Compound, Symmetry, Theory, Mean Bader effective charge QB of Nb [e], Mean Bader effective charge QB of Pd [e], Mean Bader effective charge QB of Zn [e]
Zn5Pd4Nb, P4/mmm, r2SCAN, 0.58, -0.48, 0.26